UCaBa2O6 [#14] | SevenNet-l3i5 (machine-learned potential) | E_f -3.14 eV atom⁻¹; vs measured: UCaBa2O6 (perovskite type): formation enthalpy -3295.8 kJ/mol (298.15 K, solution calorimetry)